DFT results

* NbCu2Al in Fm-3m: DFT (LDA) (remark: without LO-TO splitting) highest-frequency Γ mode without LO–TO splitting 276 cm⁻¹
* Ruddlesden-Popper distrontium titanate, -2% biaxial strain in the (001) plane: WC (remark: doubtful) electron band mass 0.55 m₀
* HGaO2 in Pnnm, on the lattice of HAlO2: HSE06@PBE calculated direct band gap 6.487 eV [measured: HGaO2 (α, Pnma): optical gap = 5.27 eV (direct allowed transition, sol-gel dip-coated film on quartz, UV-VIS absorption)]
* VNbC in I-4m2: DFT-PBEsol electronic DOS in a window of about ±0.2 eV centered on the Fermi energy 0.872 states/eV per atom, G_VRH 71.50 GPa, E_VRH 192.1 GPa, elastic constant C11 405.2 GPa, elastic constant C12 169.5 GPa, elastic constant C13 121.3 GPa